First-principles data

## YNiAl (space group P-62m, No. 189)
BEEF-vdW results
formation energy from the elements: -0.62 eV atom⁻¹

## rock-salt AgCl (space group Fm-3m, No. 225)
vdW-DF3-opt2 results
formation energy from the elements: -0.55 eV atom⁻¹
measured: formation enthalpy = -127.1 kJ/mol (chlorargyrite, 298.15 K)